First-principles data

Compound	Space group	System	Theory	Result
monoclinic Tl2PdHgCl6	C2/m	+3% shear strain between [001] and [010]	PBEsol	lowest Γ-point phonon frequency excluding acoustic modes (imaginary reported as negative) 23.77 cm⁻¹; mean clamped-ion dielectric constant 4.599; direction-averaged n(0) 2.144
rhombohedral TiNiSi4	R-3m	-1.5% uniaxial strain along [11-20]	PET-OMat-S (machine-learned potential)	lowest Γ-point phonon frequency excluding acoustic modes (imaginary reported as negative) 157.7 cm⁻¹
trigonal LaScNi2Sn2	P-3m1	at 1 GPa	PBEsol	lowest Γ-point phonon frequency excluding acoustic modes (imaginary reported as negative) 93.28 cm⁻¹
tetragonal TiIrRhSn	I-4m2	-	HISS	lowest Γ-point phonon frequency excluding acoustic modes (imaginary reported as negative) 123.5 cm⁻¹
half-Heusler NaZnSb	-	-	PET-OMat-S (machine-learned potential)	lowest Γ-point phonon frequency excluding acoustic modes (imaginary reported as negative) 138.2 cm⁻¹
NbWSi	Pnma	on the lattice of HfWSi	PBEsol	lowest Γ-point phonon frequency excluding acoustic modes (imaginary reported as negative) 83.72 cm⁻¹
orthorhombic BaReN3	Cmcm	-	SevenNet-l3i5 (machine-learned potential)	lowest Γ-point phonon frequency excluding acoustic modes (imaginary reported as negative) 52.30 cm⁻¹
rhombohedral YLiSTe	R-3m	-	BEEF-vdW	lowest Γ-point phonon frequency excluding acoustic modes (imaginary reported as negative) 31.14 cm⁻¹
tetragonal InAl2P3	I-4m2	at 6 GPa	r²SCAN	lowest Γ-point phonon frequency excluding acoustic modes (imaginary reported as negative) 84.20 cm⁻¹; average κL at 300 K 34.33 W/m-K; 300 K lattice thermal conductivity (LTC) transverse to the c axis 40.50 W/m-K; directionally averaged lattice thermal conductivity at 300 K without isotope scattering 34.41 W/m-K
Nb7Au	P4/mmm	at 8 GPa	MACE-MPA-0 (machine-learned potential)	lowest Γ-point phonon frequency excluding acoustic modes (imaginary reported as negative) 103.6 cm⁻¹
orthorhombic ScIrGa2	Cmcm	at 3 GPa	r²SCAN	lowest Γ-point phonon frequency excluding acoustic modes (imaginary reported as negative) 65.94 cm⁻¹
tetragonal Ni2ZrGe2	I4/mmm	-	AM05	lowest Γ-point phonon frequency excluding acoustic modes (imaginary reported as negative) 112.2 cm⁻¹
NbAs	I41md	-2% biaxial strain in the (110) plane	r²SCAN	lowest Γ-point phonon frequency excluding acoustic modes (imaginary reported as negative) 150.8 cm⁻¹
triclinic YSbSe4	P-1	at 0.5 GPa	r²SCAN+D3(BJ)	lowest Γ-point phonon frequency excluding acoustic modes (imaginary reported as negative) 49.26 cm⁻¹
Y2ZnTiO6	R-3	-	HSE06	lowest Γ-point phonon frequency excluding acoustic modes (imaginary reported as negative) 69.23 cm⁻¹
monoclinic Tl3InP2Sb2	C2	-	PET-OMAD-S (machine-learned potential)	lowest Γ-point phonon frequency excluding acoustic modes (imaginary reported as negative) 30.12 cm⁻¹